Calculated properties

CdMnO2 [R-3m], at 15 GPa / DFT-r2SCAN / maximum spin magnetic moment on a single atom: 4.479 μB
Ag3Ti3CrO8 [R-3m] / DFT-r2SCAN / maximum spin magnetic moment on a single atom: 2.830 μB
MoCl3, 2D sheet, +1.2% biaxial strain in its plane / DFT-PBEsol / maximum spin magnetic moment on a single atom: 0.792 μB / energy relative to the unstrained structure: 1.783 meV per atom / mean in-plane 2D stress (positive = tensile): 0.807 N/m
Mn2SiTeO7 [Cm], -1.6% biaxial strain in the (001) plane / DFT-PBEsol / maximum spin magnetic moment on a single atom: 3.638 μB / energy relative to the unstrained structure: 3.968 meV per atom / mean in-plane normal stress in the tension-positive convention: -3.179 GPa
VFeP2S6 [C2] / DFT-PBE / maximum spin magnetic moment on a single atom: 2.990 μB
NaCoVF6 [P321] / DFT-r2SCAN / maximum spin magnetic moment on a single atom: 2.780 μB
BaVGe2O7 [Cmcm] / PBE+U / maximum spin magnetic moment on a single atom: 1.070 μB
Sr3BVO7 [P63mc] / DFT-r2SCAN / maximum spin magnetic moment on a single atom: 0.000 μB
ordered Rb0.5K0.5HoS2 [C2/m] / DFT-PBE / maximum spin magnetic moment on a single atom: 3.834 μB
ordered K0.5Na0.5CrSe2 [C2/m], spins ferromagnetic / WC / maximum spin magnetic moment on a single atom: 2.752 μB
InCr2FeO4Br4, 2D sheet / DFT-PBE (remark: not the ground state) / maximum spin magnetic moment on a single atom: 3.654 μB
Sr2TiMnO6 [P4/mmm], on the lattice of Ca2TiMnO6 / DFT-PBEsol / maximum spin magnetic moment on a single atom: 2.544 μB
In2NiF5 [Cmcm] / DFT-r2SCAN / maximum spin magnetic moment on a single atom: 1.750 μB
InCr3O6 [R3] / PBE+U / maximum spin magnetic moment on a single atom: 2.990 μB
Cs2Co3ZrF12 [R-3m] / DFT-r2SCAN / maximum spin magnetic moment on a single atom: 2.760 μB
ordered MnZr0.5Ti0.5O3 [R3], +1.5% biaxial strain in the (0001) plane / LAK / maximum spin magnetic moment on a single atom: 4.445 μB
Na2HfCr3O8 [R-3m] / PBE+U / maximum spin magnetic moment on a single atom: 2.810 μB
K2NiO2 [I4/mmm], -2.4% biaxial strain in the (001) plane / TASK / maximum spin magnetic moment on a single atom: 1.431 μB
Li2Ni3NbO8 [P63mc] / DFT-PBE / maximum spin magnetic moment on a single atom: 0.733 μB
La2FeAlO6 [Fm-3m] / DFT-PBE / maximum spin magnetic moment on a single atom: 4.015 μB
CsNiW2O8 [P-3m1] / PBE+U / maximum spin magnetic moment on a single atom: 1.750 μB
Na3MnCPO7 [P21/m] / PBE+U / maximum spin magnetic moment on a single atom: 4.638 μB
BaMnO3 [P63mc], spins ferromagnetic / DFT-PBE / maximum spin magnetic moment on a single atom: 2.813 μB [lab value: BaMnO3 (hexagonal, P63/mmc): ordered moment 3 μB (for Mn, 1.8 K)]
Eu2Cd2As3 [C2/m] / PBE+U / maximum spin magnetic moment on a single atom: 6.740 μB